Calculated properties

With r2SCAN+rVV10, we obtain for WCl5(ads) on bare β-phase Ga2O3(010) (coverage 0.73 per nm², intact) (remark: the surface is metastable, as it has a lower form; at best metastable, as a reacted form is lower in r2SCAN+rVV10; a bond of the surface opens) a deformation energy of the surface of 2.31 eV, a deformation energy of the adsorbate of 2.19 eV, an interaction energy of the deformed adsorbate and surface of -8.43 eV, a nonlocal dispersion term of the adsorption energy of -0.63 eV, a zero-point energy change on adsorption of 0.04 eV and a highest harmonic wavenumber of the adsorbate of 453 cm-1. Calculations on a surface Ti atom (bonded to 5 N, and to Cl of the adsorbate; level with the adsorbate-free surface's top heavy atom; one of 5 alike) beside reacted WCl6 (split into Cl4W (on N and Ti) and 2 × Cl (on Ti)) on clean (100)-oriented TiN surface (coverage 0.86 per nm²) with RPBE ΔSCF on r2SCAN+rVV10 geometries (remark: its lab check passed, but had no case like this; its calibration, in a metal, may not carry over; other products may be lower) yield a core-level Ti 2p3/2 binding energy (from the Fermi level, calibrated to one measured line) of 454.98 eV. With r2SCAN+rVV10, we obtain for a free-standing (001) film of 6 cation layers cut from polar orthorhombic (Pca21) ZrO2 (polar axis c, 1×2 cell, with 2 × (OH⁻ added on the positive face and H⁺ added on the negative face), doped with 1 Ta for Zr and 1 N for O per 53 Å² cell, dopants in the outermost cation layer at the polarization's positive face) (remark: not checked against measurements; includes a lasting rearrangement of the host) a mean effective coordination number of Ta of 4.9, a mean bond length of Ta of 1.963 Å, a mean Bader charge of Ta of 2.85 e, a mean number of cations bound to NH2 of 2, a mean bond length of NH2 of 2.27 Å and a mean Bader charge of NH2 of -0.56 e. Calculations on Y-doped polar orthorhombic Hf0.25Zr0.75O2 (Pca2₁) with Y on 6.25% of cation sites and charge-compensating vacancies on 1.56% of O sites (stress-free, one quasi-random Zr23Hf7Y2O63 cell, lowest unconstrained path found for polarization reversal in 32 formula units) with DFT (PBEsol) (remark: not checked against measurements) yield a switching barrier of 30.3 meV per formula unit. Calculations on the reaction SiH3Cl(g) → SiH2Cl* + H* (dissociative adsorption; SiH2Cl goes to the Ge atom and H to the Sn atom) at the two atoms of one dimer (bare Ge and bare Sn) on otherwise H-saturated Ge(001)(2×1) (2.56 nm² cell) with transition-state theory on r2SCAN+rVV10 (remark: this method missed its lab check on barriers) yield a log10 of the rate of crossing the barrier in s⁻¹ (from the gas at 1 Torr, per free site, 300 °C) of -1.7, a log10 of the rate of crossing the barrier in s⁻¹ (from the gas at 1 Torr, per free site, 400 °C) of -1.2, a log10 of the rate of crossing the barrier in s⁻¹ (from the gas at 1 Torr, per free site, 500 °C) of -0.8, a log10 of the rate constant of crossing the barrier in s⁻¹ (from the adsorbed state, 300 °C) of 5.0, a log10 of the rate constant of crossing the barrier in s⁻¹ (from the adsorbed state, 400 °C) of 6.0 and a log10 of the rate constant of crossing the barrier in s⁻¹ (from the adsorbed state, 500 °C) of 6.7. With DFT (r2SCAN), we obtain for B diffusion along the (11-22)[1-100] symmetric tilt grain boundary in hcp Ru (remark: this method missed its lab check) a migration barrier of the interstitial B (along [1-100]) of 2.91 eV and a migration barrier of the interstitial B (along [11-2-3]) of 2.22 eV. With HSE06 on r2SCAN geometries, we obtain for an In atom (bonded to 5 O; 3.52 Å from the defect) at interstitial H (charge -1; as a hydroxyl; nearest metals Zn at 2.4 Å, Zn at 2.5 Å, In at 2.7 Å, In at 3.0 Å and Zn at 3.1 Å) in amorphous In-Ga-Zn oxide (In:Ga:Zn = 5:1:3) (remark: such values missed their lab check, which had only other elements; a learned potential made the glass; it may ionize in a larger cell; metals trap two of the electrons, and in HSE06 such forms are almost never as stable as charge +1; the sign means little, as η is near 1) a quadrupole coupling C_Q of ¹¹⁵In of -149 MHz. Calculations on the band of the C-H stretch of CH3 bonded to Mo and Si (the higher in wavenumber of 2 such; 2 modes per cell) at the reacting site after the step SiMe3(NMe2) → SiMe3* + NMe2* on bare Mo(110) surface (1.1 nm² cell) with r2SCAN+rVV10 (remark: the product may have lower forms) yield a mean length of the stretching bonds of 1.094 Å and a Cartesian force constant between the bond's two atoms (along the bond) of 30.1 eV/Å². Calculations on the reaction O-SiH2(NEt2)* + H2O2 → O-SiH2(OOH)* + HNEt2 (co-reactant's ligand exchange; following O-H* + SiH2(NEt2)2 → O-SiH2(NEt2)* + HNEt2; the grafted Si is bonded to one O of the surface) on α-cristobalite SiO2(101) slab with 4.9 single Si–OH groups per square nanometer of surface (1.63 nm² cell) with rev-vdW-DF2//r2SCAN+rVV10 (remark: r2SCAN+rVV10 missed its lab check on barriers; other bonds change too) yield an activation barrier (from the adsorbed state) of 0.34 eV, a transition-state energy (relative to the separated reactants) of -0.24 eV, a reverse barrier (from the adsorbed products) of 0.80 eV and an overall barrier (largest rise from any state to a later one, desorption included) of 0.82 eV. With detailed balance with unit sticking on RPBE//rev-vdW-DF2, we obtain for AlFI2(ads) on NiAl(100) with Al termination (remark: the same calculation in rev-vdW-DF2 missed its lab check on binding energies) a log10 of the desorption rate constant in s⁻¹ (200 °C) of -3.9, a log10 of the desorption rate constant in s⁻¹ (300 °C) of -0.3 and a log10 of the desorption rate constant in s⁻¹ (400 °C) of 2.2. With PBEsol ΔSCF on r2SCAN geometries, we obtain for a defect pair of Ca at the Al position and Hf at the Al position in sapphire (Al2O3) (charge 0, atom: O with 2 Al at 1.84 to 1.86 Å, 1 Hf at 2.06 Å and 1 Ca at 2.36 Å, 2.1 Å from the defect) (remark: such values missed their lab check) a core-level O 1s binding-energy shift (relative to the perfect crystal) of -0.38 eV. Calculations on the transition state of the gas-phase reaction MoH2Cp2 + Si(NH2)(OSiH3)3 → MoH(NH2)Cp2 + SiH(OSiH3)3 (singlet path; second reactant: a molecular model of an amino group on oxide; surface modeled: silicon oxynitride) with ωB97X-D3(BJ) yield a magnitude of the imaginary frequency of 136 cm-1, a Mo-Si distance (additional bond between the two reactants) of 3.00 Å, a Mo-Si Mayer bond order (additional bond between the two reactants) of 0.22 and a total Hirshfeld charge on the first reactant's atoms of 0.31 e. Calculations on C on B's site next to a vacancy of B in BN in F-43m (charge -1, spin 1/2, about Cs symmetry, nucleus: B with 4 N at 1.52 to 1.59 Å, 1.52 Å from the atom with the most spin, mean of 2 alike) with r2SCAN on HSE06 geometries yield a quadrupole coupling eQVzz/h of ¹¹B of 0.52 MHz and a net spin on the atom (in its Voronoi cell) of -0.007 electrons. Calculations on the band of the S-H stretch of hydrogen-bonded SH2 bonded to Zn (one mode per cell) at the reacting site before the step S-H* + SiMe3(NMe2) → S-SiMe3* + HNMe2 on zinc-blende ZnS(110), with one H2S for each top Zn, a third of them split into SH and H (1.2 nm² cell) with r2SCAN+rVV10 (remark: rough for a hydrogen-bonded group) yield an anharmonic wavenumber (Morse estimate) of 2059 cm-1. Calculations on a Ti atom (bonded to 1 O at 2.01 Å and 5 N at 2.05 to 2.14 Å; bonded to the added O; in the electrode's outer plane) at interstitial O (1.9 Å into the amorphous HfO2 from the electrode's outer plane) in a stack of TiN(001)/a-HfO2/TiN(001) stack with r2SCAN ΔSCF (remark: atoms' shifts narrowly missed their lab check; one small model of the interface; the stack has a lower, rebuilt form; includes a wider rearrangement of the stack; atoms move off their sites) yield a core-level Ti 2p binding-energy shift (relative to the same atom without the defect) of 0.13 eV. With binary-encounter-Bethe (BEB) theory on G0W0 levels//ωB97X-D3(BJ), we obtain for gaseous TaO(OH)(OtBu)2 (name: bis(tert-butoxo)(hydroxo)oxotantalum) (remark: not checked against measurements) a peak total electron-impact ionization cross section of 34.6 Å² and an electron energy at the peak of the ionization cross section of 79 eV. With HSE06 on r2SCAN geometries, we obtain for the F-43m CdTe host with arsenic incorporated at 3.12% of the tellurium lattice positions (4.5×10²⁰ cm⁻³) (periodic array of neutral dopants, at the undoped r2SCAN+rVV10 lattice, no spin-orbit coupling) (remark: this method missed its lab check) a rise of the absorption edge (undoped host with as many holes in rigid bands) of 0.262 eV, an optical effective mass (undoped host with as many holes in rigid bands) of 0.593 m_e and a unscreened plasma energy (undoped host with as many holes in rigid bands) of 1.02 eV. Calculations on gaseous MnCp(CO)(NH3) (name: ammine(carbonyl)(cyclopentadienyl)manganese) with binary-encounter-Bethe (BEB) theory on Hartree-Fock orbitals with an ωB97M-V threshold (remark: not checked against measurements; a ground state's spin is unsure) yield a total electron-impact ionization cross section at 8 eV of 0.334 Å², a total electron-impact ionization cross section at 10 eV of 1.13 Å², a total electron-impact ionization cross section at 12 eV of 2.15 Å², a total electron-impact ionization cross section at 15 eV of 3.73 Å², a total electron-impact ionization cross section at 20 eV of 7.39 Å² and a total electron-impact ionization cross section at 30 eV of 13.4 Å². With r2SCAN on r2SCAN+rVV10 geometries, we obtain for an O atom (in C12H10Co2O6; bonded to C, and to Hf of the surface; O-C 1.17 Å, O-surface Hf 2.55 Å; one of 2 alike) of reacted dicobalt hexacarbonyl tert-butylacetylene (rearranged) on clean monoclinic HfO2(-111) slab (coverage 0.76 per nm²) (remark: other products may be lower; less sure, as electrons probably drifted into a level that the hole pulls down) a Bader charge of O (with the core hole, counting its charge) of -0.74 e and an adsorbate's gain of Bader electrons with the core hole (which overstates the charge transfer) of 0.16. Calculations on the SiCl2I(a) → SiClI(a) + Cl(a) step on the C49-TiSi2(021) slab terminated by Si (bulk cell with a < c < b) with harmonic transition-state theory on optB88-vdW//rev-vdW-DF2 (remark: the same calculation in rev-vdW-DF2 missed its lab check on barriers; the surface itself rearranges; further bonds break past the saddle) yield a log10 of the backward rate constant in s⁻¹ (300 °C, per site at unit coverages) of 7.4. Calculations on the Si(OH)3-Si(OH)3 silicon cluster model with its Si-Si bond oxidized by HO2⁻ in aqueous solution (3 further explicit waters, etchant at 1 mol/L, multistep oxidation) with ωB97M-V/SMD//B3LYP-D4 (remark: this method missed its lab check) yield an electronic energy of the reactant complex relative to the separated reactants of -97.2 kJ/mol, an electronic energy of the first transition state relative to the separated reactants (Si-O forms and H transfer) of -75.6 kJ/mol, an electronic energy of the intermediate relative to the separated reactants (with the bond whole) of -88.9 kJ/mol, an electronic energy of the second transition state relative to the separated reactants (Si-O forms, Si-Si breaks, O-O breaks and 2 H transfers) of -62.5 kJ/mol and an electronic energy of the product complex relative to the separated reactants of -697.9 kJ/mol. With DFT (r2SCAN), we obtain for an O vacancy with added NH near the interface of orthorhombic Hf0.5Zr0.5O2(100) on amorphous SiO2 (0.3 Å into the orthorhombic Hf0.5Zr0.5O2 from interface 1) (remark: one site in one model; this method missed its lab check) a N-H bond length (charge state 0) of 1.022 Å, a harmonic N-H stretch wavenumber (charge state 0) of 3407 cm-1, an anharmonic N-H stretch wavenumber (charge state 0) of 3255 cm-1, a harmonic N-D stretch wavenumber (charge state 0) of 2490 cm-1 and an anharmonic N-D stretch wavenumber (charge state 0) of 2408 cm-1. With r2SCAN+rVV10, we obtain for the etch step *Al + *NH2 + HCl(g) + H2O(g) → *Al-Cl + H2O(g) + NH3(g) (HCl turning NH2 into NH3, with H2O as the proton's relay) on (10-10) surface of AlN with one NH2 bonded to each outermost aluminum atom and one H to each outermost nitrogen atom (0.93 nm² cell) (remark: the saddle covers only a later part of the step; charges from the smooth valence density) a Bader charge of the reacting Al atom at the transition state of 2.42 e, a Bader charge of the reacting N atom at the transition state of -1.41 e, a Bader charge of the reacting Cl atom at the transition state of -0.81 e and a Bader charge of the reacting O atom at the transition state of -1.33 e. With ωB97X-D3(BJ), we obtain for TaHF4 + BH3 → TaH2F3 + BH2F (gas-phase ligand exchange) a Ta-H distance (new bond in the first product) of 1.75 Å, a Ta-H Mayer bond order (new bond in the first product) of 0.97, a Hirshfeld charge on the Ta in the first product of 0.84 e, a B-F distance (new bond in the second product) of 1.32 Å, a B-F Mayer bond order (new bond in the second product) of 1.21 and a Hirshfeld charge on the B in the second product of 0.26 e. Calculations on Al(C2H5)3* + CuI* → Al(C2H5)3I* + Cu* on Al/Cu-terminated θ-CuAl2(101) with RPBE//rev-vdW-DF2 (remark: only an estimate, as no saddle converged) yield an activation barrier from the separately adsorbed reactants of 1.27 eV. With DFT (r2SCAN), we obtain for an O atom (bonded to 3 Ga; 2.62 Å from the defect) at an O vacancy (charge +2; the missing O was bonded to 2 Ga and 1 Zn; nearest metals Ga at 2.2 Å, Zn at 2.5 Å, Ga at 2.9 Å, Ga at 3.0 Å and Ga at 3.2 Å) in amorphous indium gallium zinc oxide with an atomic ratio of In:Ga:Zn = 1:4:1 (remark: such values missed their lab check; a learned potential made the glass; includes a lasting rearrangement of the glass) a quadrupole coupling C_Q of ¹⁷O of 5.61 MHz and a field-gradient asymmetry η of 0.07. With DFT (PBEsol), we obtain for random substitution of silicon by tin in cubic Co1 Si2 in Fm-3m (12.1 per 100 lattice sites, or 18% of the Si sites) a density of states at the Fermi level of 0.36 states/(eV atom). Calculations on vacancy-assisted Pt migration in cubic C1 Nb1 in Fm-3m (on C's site, paired with a vacancy of C) with PBEsol on r2SCAN geometries (remark: not checked against measurements; the ideal crystal is unstable in this method; activation energies built on it missed their lab check) yield a migration barrier (in all three dimensions) of 3.06 eV and a top of the highest hop in which the guest moves (above the lowest guest-vacancy pair) of 2.59 eV. With optB88-vdW//rev-vdW-DF2, we obtain for the dissociation of Al(CH3)3* into Al(CH3)2* and CH3* on the Al-terminated RuAl(100) slab precovered by CO at 11.2 per nm² (1.07 nm² cell) (remark: this method puts whole depositions too far uphill; it may split as it lands; the layer rearranges into a higher form than its reference, and a lower one may exist; an adsorbed state may be short-lived) a reaction energy (each species adsorbed separately) of 2.25 eV. Calculations on EtOH adsorbed on Ge(100)-(2×1), with one SH and one H on each dimer, and every SH on the same side of the row (coverage 0.78 per nm², intact) with HSE06-D3//r2SCAN+rVV10 (remark: not checked against measurements) yield an adsorption energy (negative if bound) of -0.55 eV. With rev-vdW-DF2, we obtain for CHCHCCCHCHCC(a) → CCHCCCHCHCC(a) + H(a) on the Rh(100) facet (remark: this method missed its lab check) an activation barrier from the adsorbed reactant of 0.70 eV. Calculations on an O atom (bonded to 1 Ga and 2 Zn; 3.71 Å from the defect) at interstitial H (charge -1; as a hydroxyl; nearest metals Zn at 2.3 Å, Zn at 2.5 Å, Ga at 2.6 Å, Ga at 2.6 Å and Zn at 2.7 Å) in amorphous indium gallium zinc oxide with an atomic ratio of In:Ga:Zn = 1:3:6 with LAK on r2SCAN geometries (remark: such values missed their lab check; a learned potential made the glass; it may ionize in a larger cell; metals trap two of the electrons, and in HSE06 such forms are almost never as stable as charge +1) yield a quadrupole coupling C_Q of ¹⁷O of 4.78 MHz.